At the HSE level, BiCs2F6Rb (space group Fm-3m) shows a theoretical smallest valence-to-conduction band gap at the same k-point of 6.252 eV.
According to SevenNet-l3i5 (machine-learned potential), Co3IrRu (space group R3m) has a volume of 12.4 Å³/atom.